When FrCuS [Cmcm] is calculated with PET-MAD-S 1.6+D3(BJ) (machine-learned potential), the volume is 34.6 Å³ per atom.